Calculated properties

[r²SCAN] LaTa4Ge2 (space group Cmmm): average interband dielectric loss factor ε″ over the 800–2500 nm band = 33
[r²SCAN] calcium yttrium sulfide (CaY6S8) (space group Fm-3m): average interband dielectric loss factor ε″ over the 800–2500 nm band = 1.9
[r²SCAN] MoPd12Zn3 (space group P4/mmm): average interband dielectric loss factor ε″ over the 800–2500 nm band = 65
[r²SCAN] calcium rhodium indium boride (Ca2Rh5InB2) (space group P4/mbm): average interband dielectric loss factor ε″ over the 800–2500 nm band = 29
[r²SCAN] Ni4Y2AsP3 (space group P-4m2): average interband dielectric loss factor ε″ over the 800–2500 nm band = 35
[r²SCAN] La-Rh-Sn compound LaRhSn (space group C2/m): average interband dielectric loss factor ε″ over the 800–2500 nm band = 28
[r²SCAN+rVV10] Au3Y8Te4Se (space group R-3m): average interband dielectric loss factor ε″ over the 800–2500 nm band = 22
[r²SCAN] scandium nickel tin silicide (Sc3Ni4Sn2Si2) (space group Immm): average interband dielectric loss factor ε″ over the 800–2500 nm band = 23
[r²SCAN] LaCo3 (space group R-3m): average interband dielectric loss factor ε″ over the 800–2500 nm band = 30
[r²SCAN] titanium nitride (Ti8N5) (space group P-4m2): average interband dielectric loss factor ε″ over the 800–2500 nm band = 42
[r²SCAN] CmIr3P (space group I4mm): average interband dielectric loss factor ε″ over the 800–2500 nm band = 44
[r²SCAN] Sr-Ag-Ga-Sn compound Sr2Ag3GaSn4 (space group P-4m2): average interband dielectric loss factor ε″ over the 800–2500 nm band = 21
[r²SCAN] Hf3TiIr12 (space group P4/mmm): average interband dielectric loss factor ε″ over the 800–2500 nm band = 34
[r²SCAN] Ti-Ir-Zn compound Ti2IrZn (space group P4/mmm): average interband dielectric loss factor ε″ over the 800–2500 nm band = 29
[r²SCAN] lanthanum rhodium indium germanide (La3Rh2In3Ge) (space group P-62m): average interband dielectric loss factor ε″ over the 800–2500 nm band = 33
[r²SCAN] La-Ni-Pd-Sn compound La3Ni2PdSn3 (space group P-62m): average interband dielectric loss factor ε″ over the 800–2500 nm band = 30
[r²SCAN] Zr-Ag-In-Sn compound ZrAgInSn (space group Pmmm): average interband dielectric loss factor ε″ over the 800–2500 nm band = 20
[r²SCAN] Ti-Mn-Fe compound Ti6MnFe5 (space group Cmmm): average interband dielectric loss factor ε″ over the 800–2500 nm band = 13
[r²SCAN] Zr-Pd-Cu compound Zr2Pd3Cu4 (space group C2/m): average interband dielectric loss factor ε″ over the 800–2500 nm band = 28
[r²SCAN] lanthanum magnesium germanide (LaMg3Ge2) (space group C2/m): average interband dielectric loss factor ε″ over the 800–2500 nm band = 31
[r²SCAN] Pd2Pt9Zn (space group P4/mmm): average interband dielectric loss factor ε″ over the 800–2500 nm band = 74
[r²SCAN] yttrium palladium germanide (Y3Pd2Ge3) (space group Cmcm): average interband dielectric loss factor ε″ over the 800–2500 nm band = 27
[r²SCAN] lanthanum gallium germanide (La2Ga3Ge2) (space group C2/m): average interband dielectric loss factor ε″ over the 800–2500 nm band = 27
[r²SCAN] calcium zinc aluminum germanide (Ca2Zn3AlGe4) (space group P-4m2): average interband dielectric loss factor ε″ over the 800–2500 nm band = 13